Relaxed structures from a DFT study of Hf on Si's site at the 90° Shockley partial in Si (Fd-3m)

They can include metastable forms and reference structures, such as a clean host or a free molecule. Learned potentials proposed many of the starting structures, and made any amorphous part.

The defect in the dipole's cell (HfSi575), relaxed in r2SCAN:
576
Lattice="18.8433 -18.9121 -0.0004 21.0148 18.9121 -0.0003 0 0 15.3992" pbc="T T T"
Si 16.457 -12.99 0.049
Si 23.084 -12.987 0.045
Si 18.671 -12.201 0.041
Si 25.256 -12.151 0.036
Si 11.929 -9.85 0.033
Si 14.166 -9.048 0
Si 9.705 -5.787 0.049
Si 30.719 5.795 0.043
Si 26.258 9.051 0.002
Si 21.79 9.85 -0.002
Si 28.495 9.855 0.033
Si 15.178 12.164 0.035
Si 21.76 12.21 0.043
Si 17.352 13 0.044
Si 21.009 -16.15 0.105
Si 16.559 -15.349 0.094
Si 7.476 -6.657 0.054
Si 9.695 -3.369 0.071
Si 31.77 -2.894 0.117
Si 5.072 -2.746 0.113
Si 35.364 2.754 0.106
Si 8.648 2.907 0.13
Si 30.73 3.38 0.06
Si 4.341 3.572 0.104
Si 32.949 6.663 0.051
Si 23.975 12.996 0.051
Si 17.286 15.352 0.088
Si 23.878 15.358 0.098
Si 19.452 16.164 0.097
Si 37.959 -0.394 0.19
Si 2.483 0.405 0.198
Si 4.741 -0.39 0.265
Si 35.701 0.4 0.254
Si 31.324 -0.625 0.515
Si 9.09 0.628 0.533
Si 29.045 -0.666 1.373
Si 11.359 0.637 1.423
Si 28.492 -2.943 1.489
Si 15.739 -0.392 1.688
Si 18.002 0.397 1.749
Si 24.682 0.4 1.69
Si 26.361 -5.931 1.846
Si 26.316 -3.604 1.755
Si 13.143 -3.471 1.823
Si 19.888 -3.541 1.824
Si 15.441 -2.738 1.817
Si 22.123 -2.736 1.81
Si 22.415 -0.389 1.75
Si 18.284 2.746 1.812
Si 24.974 2.745 1.815
Si 11.775 2.92 1.784
Si 27.278 3.466 1.819
Si 13.989 3.609 1.801
Si 20.521 3.55 1.823
Si 14.05 5.95 1.845
Si 15.291 -9.84 1.929
Si 21.944 -9.844 1.917
Si 28.523 -9.767 1.873
Si 17.522 -9.055 1.917
Si 24.139 -9.035 1.906
Si 17.553 -6.691 1.874
Si 24.157 -6.695 1.862
Si 30.694 -6.687 1.935
Si 13.081 -5.853 1.879
Si 19.786 -5.9 1.864
Si 20.631 5.909 1.865
Si 27.341 5.85 1.88
Si 16.259 6.71 1.865
Si 22.865 6.698 1.874
Si 9.687 6.825 1.864
Si 16.282 9.053 1.909
Si 22.901 9.062 1.918
Si 25.133 9.844 1.931
Si 11.89 9.89 1.885
Si 18.48 9.855 1.918
Si 17.697 -16.144 2.028
Si 19.893 -15.348 2.022
Si 13.091 -13.021 1.981
Si 19.786 -12.993 1.973
Si 15.317 -12.211 1.968
Si 21.983 -12.196 1.964
Si 10.813 -9.028 1.959
Si 10.825 -6.621 1.961
Si 32.917 -6.007 1.963
Si 6.321 -5.887 1.984
Si 32.915 -3.687 1.977
Si 6.249 -3.513 2.024
Si 35.024 -2.763 2.007
Si 8.467 -2.645 2.031
Si 31.962 2.65 2.019
Si 5.442 2.777 2.039
Si 34.183 3.517 2.017
Si 7.569 3.675 2.042
Si 7.512 6.009 1.969
Si 29.597 6.623 1.958
Si 29.61 9.029 1.959
Si 18.447 12.209 1.965
Si 25.111 12.216 1.97
Si 20.645 13.003 1.973
Si 20.545 15.359 2.024
Si 22.74 16.153 2.031
Si 1.413 -0.398 2.118
Si 39.017 0.408 2.116
Si 34.631 -0.423 2.194
Si 5.808 0.428 2.212
Si 8.088 -0.305 2.392
Si 32.353 0.308 2.357
Si 12.371 -0.299 3.417
Si 28.071 0.26 3.408
Si 25.759 -0.405 3.593
Si 14.665 0.413 3.587
Si 16.542 -3.538 3.747
Si 23.191 -3.531 3.741
Hf 29.682 -2.95 3.729
Si 18.801 -2.75 3.743
Si 25.416 -2.74 3.717
Si 12.021 -2.642 3.739
Si 19.078 -0.399 3.679
Si 21.335 0.407 3.678
Si 28.414 2.622 3.729
Si 14.995 2.757 3.716
Si 21.608 2.758 3.743
Si 17.219 3.543 3.74
Si 23.871 3.544 3.746
Si 10.773 3.771 3.733
Si 18.634 -9.842 3.847
Si 25.252 -9.781 3.835
Si 14.166 -9.05 3.85
Si 20.849 -9.049 3.836
Si 27.448 -8.962 3.792
Si 14.193 -6.668 3.808
Si 20.878 -6.69 3.794
Si 27.507 -6.62 3.773
Si 16.447 -5.902 3.794
Si 23.093 -5.889 3.783
Si 29.664 -5.67 3.802
Si 17.324 5.899 3.783
Si 23.972 5.906 3.793
Si 10.779 6.077 3.772
Si 19.539 6.701 3.794
Si 26.228 6.667 3.807
Si 12.994 6.766 3.771
Si 12.991 9.091 3.791
Si 19.574 9.059 3.837
Si 15.197 9.842 3.839
Si 21.789 9.85 3.848
Si 16.554 -15.352 3.944
Si 16.454 -12.992 3.899
Si 23.095 -12.973 3.894
Si 18.669 -12.203 3.891
Si 25.268 -12.124 3.885
Si 11.928 -9.853 3.883
Si 7.476 -6.658 3.903
Si 9.705 -5.787 3.898
Si 9.695 -3.369 3.919
Si 30.735 3.368 3.91
Si 30.72 5.787 3.893
Si 32.949 6.658 3.9
Si 26.258 9.05 3.85
Si 28.495 9.854 3.883
Si 15.174 12.175 3.893
Si 21.759 12.211 3.892
Si 17.349 13.001 3.898
Si 23.974 12.998 3.9
Si 23.879 15.359 3.946
Si 21.014 -16.144 3.955
Si 32.171 -2.885 4.017
Si 5.072 -2.745 3.961
Si 37.941 -0.397 4.046
Si 2.486 0.409 4.047
Si 35.358 2.749 3.957
Si 8.648 2.907 3.978
Si 4.348 3.582 3.953
Si 17.244 15.352 3.954
Si 19.421 16.159 3.955
Si 4.743 -0.388 4.113
Si 35.677 0.391 4.111
Si 31.411 -0.672 4.341
Si 9.09 0.628 4.382
Si 29.075 -0.707 5.274
Si 11.359 0.637 5.272
Si 15.739 -0.392 5.536
Si 24.671 0.398 5.535
Si 22.407 -0.39 5.598
Si 18.002 0.397 5.597
Si 11.776 2.92 5.631
Si 13.989 3.61 5.647
Si 28.526 -9.766 5.706
Si 17.552 -6.692 5.724
Si 24.15 -6.7 5.716
Si 30.708 -6.7 5.66
Si 13.081 -5.853 5.728
Si 19.785 -5.902 5.714
Si 26.356 -5.942 5.69
Si 26.306 -3.612 5.697
Si 13.143 -3.471 5.671
Si 19.886 -3.542 5.672
Si 15.441 -2.738 5.665
Si 22.12 -2.738 5.662
Si 18.284 2.746 5.66
Si 24.974 2.742 5.663
Si 27.281 3.455 5.66
Si 20.521 3.55 5.671
Si 27.343 5.843 5.723
Si 20.631 5.909 5.713
Si 14.05 5.95 5.687
Si 16.259 6.709 5.713
Si 22.865 6.698 5.722
Si 9.688 6.826 5.705
Si 11.898 9.88 5.701
Si 13.09 -13.024 5.832
Si 19.785 -12.994 5.821
Si 15.316 -12.213 5.818
Si 21.983 -12.197 5.813
Si 15.29 -9.841 5.779
Si 21.942 -9.845 5.766
Si 17.521 -9.056 5.767
Si 10.813 -9.029 5.808
Si 24.137 -9.039 5.755
Si 10.825 -6.622 5.81
Si 32.919 -5.998 5.834
Si 6.321 -5.886 5.833
Si 7.512 6.009 5.815
Si 29.597 6.619 5.806
Si 29.61 9.027 5.807
Si 16.283 9.052 5.756
Si 22.901 9.062 5.767
Si 25.133 9.844 5.778
Si 18.48 9.855 5.767
Si 18.448 12.209 5.817
Si 25.11 12.216 5.819
Si 20.646 13.003 5.824
Si 17.696 -16.144 5.876
Si 19.893 -15.349 5.871
Si 6.248 -3.513 5.872
Si 28.504 -3.024 5.904
Si 35.066 -2.758 5.938
Si 8.466 -2.645 5.88
Si 31.96 2.645 5.872
Si 5.443 2.777 5.888
Si 34.182 3.514 5.87
Si 7.57 3.675 5.889
Si 20.544 15.359 5.872
Si 22.739 16.154 5.876
Si 32.967 -3.679 6
Si 1.414 -0.398 5.963
Si 39.017 0.409 5.962
Si 34.614 -0.425 6.067
Si 5.809 0.429 6.061
Si 8.088 -0.305 6.241
Si 32.315 0.303 6.24
Si 12.371 -0.298 7.266
Si 28.034 0.238 7.271
Si 25.725 -0.42 7.439
Si 14.664 0.413 7.435
Si 19.076 -0.399 7.529
Si 21.332 0.408 7.529
Si 27.422 -9.043 7.64
Si 20.872 -6.694 7.646
Si 27.42 -6.724 7.626
Si 29.651 -6.081 7.635
Si 16.445 -5.901 7.643
Si 23.084 -5.892 7.637
Si 16.54 -3.537 7.596
Si 23.139 -3.537 7.614
Si 18.8 -2.75 7.593
Si 25.343 -2.747 7.607
Si 12.02 -2.642 7.587
Si 28.403 2.608 7.57
Si 14.995 2.757 7.563
Si 21.607 2.759 7.592
Si 17.219 3.543 7.588
Si 23.871 3.544 7.593
Si 10.774 3.772 7.581
Si 17.324 5.899 7.631
Si 23.972 5.907 7.641
Si 10.779 6.079 7.617
Si 19.539 6.7 7.642
Si 12.996 6.766 7.612
Si 12.996 9.092 7.625
Si 16.455 -12.991 7.749
Si 23.084 -12.988 7.744
Si 18.67 -12.203 7.74
Si 25.256 -12.152 7.735
Si 11.927 -9.854 7.732
Si 18.634 -9.843 7.697
Si 25.225 -9.819 7.686
Si 14.165 -9.05 7.7
Si 20.848 -9.051 7.687
Si 14.192 -6.668 7.657
Si 9.705 -5.788 7.746
Si 29.673 -3.786 7.723
Si 30.716 5.783 7.743
Si 26.228 6.667 7.65
Si 26.258 9.05 7.696
Si 19.574 9.058 7.686
Si 15.204 9.833 7.691
Si 21.789 9.851 7.696
Si 28.495 9.853 7.731
Si 15.182 12.164 7.747
Si 21.76 12.211 7.742
Si 23.975 12.998 7.749
Si 21.009 -16.15 7.804
Si 16.558 -15.35 7.794
Si 7.476 -6.658 7.751
Si 9.695 -3.37 7.767
Si 5.072 -2.746 7.809
Si 35.362 2.756 7.81
Si 8.649 2.907 7.826
Si 30.727 3.362 7.761
Si 4.341 3.571 7.802
Si 32.947 6.656 7.75
Si 17.356 13.001 7.752
Si 17.306 15.353 7.84
Si 23.877 15.359 7.794
Si 19.467 16.166 7.824
Si 31.785 -2.88 7.853
Si 37.952 -0.394 7.896
Si 2.483 0.404 7.896
Si 4.742 -0.389 7.961
Si 35.689 0.401 7.959
Si 31.326 -0.608 8.244
Si 9.091 0.628 8.23
Si 29.06 -0.635 9.142
Si 11.36 0.638 9.121
Si 15.736 -0.389 9.386
Si 22.402 -0.387 9.45
Si 18 0.398 9.447
Si 24.668 0.403 9.39
Si 26.363 -5.928 9.546
Si 26.415 -3.591 9.508
Si 13.139 -3.47 9.52
Si 19.867 -3.541 9.531
Si 28.633 -2.902 9.547
Si 15.435 -2.736 9.513
Si 22.093 -2.733 9.528
Si 18.282 2.747 9.51
Si 24.971 2.747 9.513
Si 11.775 2.921 9.48
Si 27.277 3.463 9.503
Si 13.989 3.608 9.495
Si 20.519 3.551 9.52
Si 14.051 5.948 9.533
Si 15.291 -9.84 9.629
Si 21.944 -9.843 9.617
Si 28.52 -9.792 9.563
Si 17.521 -9.055 9.617
Si 24.14 -9.037 9.606
Si 30.745 -6.801 9.572
Si 17.55 -6.692 9.574
Si 24.156 -6.694 9.566
Si 13.08 -5.853 9.578
Si 19.781 -5.901 9.566
Si 27.34 5.849 9.567
Si 20.63 5.91 9.562
Si 16.261 6.703 9.564
Si 22.864 6.699 9.57
Si 9.686 6.804 9.558
Si 16.287 9.045 9.609
Si 22.901 9.062 9.615
Si 11.91 9.8 9.568
Si 25.133 9.845 9.625
Si 18.483 9.851 9.619
Si 17.697 -16.142 9.728
Si 19.894 -15.348 9.721
Si 13.091 -13.019 9.682
Si 19.786 -12.993 9.672
Si 15.317 -12.21 9.668
Si 21.983 -12.197 9.663
Si 10.812 -9.028 9.658
Si 10.824 -6.622 9.659
Si 32.922 -5.985 9.671
Si 6.322 -5.887 9.682
Si 6.251 -3.513 9.72
Si 35.006 -2.759 9.746
Si 8.468 -2.645 9.728
Si 31.962 2.656 9.726
Si 5.44 2.772 9.737
Si 34.183 3.522 9.72
Si 7.568 3.666 9.74
Si 7.508 5.997 9.667
Si 29.596 6.621 9.655
Si 29.609 9.028 9.657
Si 18.452 12.205 9.668
Si 25.112 12.216 9.667
Si 20.65 13.002 9.676
Si 20.566 15.358 9.737
Si 22.756 16.153 9.736
Si 32.876 -3.652 9.755
Si 1.416 -0.4 9.816
Si 39.02 0.411 9.815
Si 34.629 -0.414 9.91
Si 5.809 0.425 9.91
Si 8.089 -0.306 10.089
Si 32.349 0.322 10.092
Si 12.37 -0.296 11.117
Si 28.036 0.322 11.117
Si 25.744 -0.399 11.289
Si 14.663 0.417 11.288
Si 29.66 -3.762 11.434
Si 16.526 -3.536 11.446
Si 23.181 -3.53 11.441
Si 18.779 -2.747 11.443
Si 25.405 -2.741 11.42
Si 12.021 -2.64 11.439
Si 19.072 -0.397 11.379
Si 21.329 0.413 11.379
Si 28.397 2.659 11.43
Si 14.992 2.763 11.416
Si 21.605 2.763 11.441
Si 17.219 3.541 11.44
Si 23.868 3.549 11.442
Si 10.773 3.764 11.433
Si 18.635 -9.841 11.547
Si 25.224 -9.822 11.536
Si 14.165 -9.049 11.55
Si 20.849 -9.048 11.536
Si 27.422 -9.048 11.492
Si 14.191 -6.667 11.508
Si 20.876 -6.69 11.494
Si 27.422 -6.729 11.474
Si 29.645 -6.063 11.48
Si 16.443 -5.9 11.493
Si 23.089 -5.886 11.485
Si 17.324 5.896 11.484
Si 23.97 5.911 11.49
Si 10.78 6.069 11.472
Si 13.002 6.738 11.471
Si 19.54 6.698 11.494
Si 26.226 6.671 11.497
Si 13.008 9.054 11.494
Si 19.576 9.055 11.538
Si 26.257 9.053 11.545
Si 15.203 9.833 11.537
Si 21.791 9.848 11.547
Si 16.557 -15.348 11.644
Si 16.456 -12.989 11.599
Si 23.083 -12.989 11.594
Si 18.67 -12.201 11.59
Si 25.255 -12.155 11.586
Si 11.927 -9.851 11.583
Si 7.476 -6.657 11.602
Si 9.705 -5.786 11.597
Si 9.694 -3.369 11.618
Si 30.729 3.377 11.613
Si 30.718 5.793 11.594
Si 32.948 6.662 11.601
Si 28.495 9.855 11.581
Si 15.176 12.167 11.59
Si 21.763 12.208 11.592
Si 17.35 12.999 11.597
Si 23.978 12.995 11.6
Si 23.892 15.357 11.648
Si 21.01 -16.15 11.654
Si 31.783 -2.89 11.684
Si 5.082 -2.746 11.662
Si 37.951 -0.394 11.746
Si 2.488 0.405 11.745
Si 35.361 2.756 11.658
Si 8.647 2.902 11.677
Si 4.342 3.57 11.653
Si 17.257 15.352 11.658
Si 19.433 16.162 11.658
Si 4.745 -0.391 11.812
Si 35.692 0.401 11.812
Si 31.335 -0.611 12.074
Si 9.09 0.624 12.082
Si 29.062 -0.615 12.96
Si 11.358 0.637 12.974
Si 15.738 -0.389 13.237
Si 24.668 0.409 13.235
Si 26.418 -3.587 13.349
Si 28.635 -2.897 13.275
Si 22.093 -2.731 13.345
Si 22.404 -0.385 13.296
Si 18.002 0.398 13.3
Si 11.774 2.92 13.335
Si 28.52 -9.792 13.416
Si 30.743 -6.8 13.413
Si 17.551 -6.691 13.423
Si 24.158 -6.691 13.413
Si 13.081 -5.852 13.428
Si 19.782 -5.9 13.413
Si 26.365 -5.924 13.392
Si 13.14 -3.469 13.373
Si 19.868 -3.54 13.363
Si 15.436 -2.735 13.368
Si 18.283 2.747 13.362
Si 24.969 2.753 13.36
Si 27.269 3.491 13.359
Si 13.988 3.609 13.355
Si 20.521 3.551 13.373
Si 14.049 5.95 13.402
Si 20.631 5.909 13.415
Si 27.336 5.867 13.421
Si 16.26 6.704 13.414
Si 22.866 6.698 13.423
Si 9.686 6.805 13.41
Si 11.909 9.802 13.414
Si 13.091 -13.019 13.531
Si 19.787 -12.992 13.522
Si 15.317 -12.21 13.518
Si 21.984 -12.196 13.513
Si 15.291 -9.839 13.479
Si 21.945 -9.842 13.466
Si 17.522 -9.055 13.467
Si 10.813 -9.026 13.509
Si 24.14 -9.035 13.456
Si 10.825 -6.62 13.51
Si 32.92 -5.987 13.518
Si 6.322 -5.887 13.534
Si 7.508 5.997 13.517
Si 29.596 6.628 13.506
Si 16.285 9.046 13.457
Si 29.61 9.032 13.507
Si 22.902 9.061 13.468
Si 25.134 9.841 13.479
Si 18.482 9.852 13.467
Si 18.45 12.205 13.514
Si 25.112 12.214 13.52
Si 20.648 13.001 13.522
Si 17.699 -16.142 13.576
Si 19.895 -15.347 13.571
Si 32.873 -3.655 13.591
Si 6.252 -3.513 13.575
Si 35.003 -2.762 13.59
Si 8.469 -2.645 13.582
Si 31.961 2.653 13.574
Si 5.44 2.772 13.589
Si 34.182 3.521 13.569
Si 7.567 3.666 13.59
Si 20.558 15.358 13.567
Si 22.75 16.153 13.575
Si 1.419 -0.4 13.663
Si 39.027 0.411 13.661
Si 34.625 -0.417 13.759
Si 5.807 0.425 13.762
Si 8.087 -0.307 13.943
Si 32.341 0.314 13.934
Si 28.042 0.337 14.947
Si 12.371 -0.299 14.968
Si 25.747 -0.394 15.132
Si 14.664 0.413 15.139
Si 29.668 -3.774 15.15
Si 25.352 -2.732 15.232
Si 19.079 -0.399 15.231
Si 21.336 0.408 15.231
Si 27.422 -9.039 15.343
Si 20.877 -6.69 15.342
Si 27.425 -6.719 15.321
Si 29.654 -6.065 15.325
Si 16.446 -5.9 15.343
Si 23.089 -5.885 15.331
Si 16.541 -3.536 15.297
Si 23.147 -3.528 15.265
Si 18.802 -2.749 15.294
Si 12.02 -2.641 15.291
Si 28.397 2.668 15.272
Si 14.995 2.757 15.268
Si 21.608 2.759 15.294
Si 17.219 3.543 15.291
Si 23.871 3.545 15.296
Si 10.773 3.772 15.286
Si 17.324 5.899 15.335
Si 23.972 5.908 15.343
Si 10.778 6.079 15.327
Si 19.54 6.7 15.344
Si 12.993 6.77 15.332
Si 18.636 -9.841 15.397
Si 25.226 -9.818 15.385
Si 20.85 -9.048 15.386
Si 14.193 -6.666 15.358
Si 26.228 6.669 15.358
Si 12.991 9.097 15.366
Si 19.574 9.058 15.388
Si 15.202 9.834 15.385
